Crystal; Symmetry; Theory; Result
AlSc2Si2; Immm; MACE-MPA-0 (machine-learned potential); compression modulus 99 GPa
AlPdZrLi; P4_2/mmc; r2SCAN; average volume per atom 16 Å3/atom